DFT results

wurtzite GaN in P63mc, Ta on Ga's site, net spin 0 μB at charge +2 and 1 μB at charge +1 / DD-r2SCAN + one-dimensional multiphonon theory with HSE06 coupling (remark: other routes probably dominate; such values missed their lab check badly, and real capture can be far faster) / electron-capture cross section of the +2 charge state at 300 K, direct multiphonon process: 1.9e-14 cm²
diamond-cubic germanium, F interstitial adjacent to a single vacancy, spin-polarized, total moment 1 μB at charge state 0 and 2 μB at charge state -1 / DD-r2SCAN + one-dimensional multiphonon theory with HSE06 coupling (remark: the spin is unsure; from an extrapolated curve; other routes probably dominate; such values missed their lab check badly, and real capture can be far faster) / electron-capture cross section of the 0 charge state at 300 K, direct multiphonon process: 1.9e-19 cm² / hole-capture cross section of the -1 charge state at 300 K, direct multiphonon process: 2.3e-16 cm²